Calculations on tetragonal TaInO4 in P4/m with r²SCAN yield a formation energy of -2.48 eV per atom.

With r2SCAN+rVV10, we obtain for hexagonal MgLi2O2 in P6_3/mmc a bulk modulus of 102 GPa.